Calculated properties

[r2SCAN+rVV10] Al1 As1 B2 N2 (Cm, No. 8): cell volume per atom = 14.1 Å^3/atom
[PBE+D3(BJ)] Hf5 S2 Se8 (P-3m1, No. 164), +1.5% (0001) biaxial strain: cell volume per atom = 24.3 Å^3/atom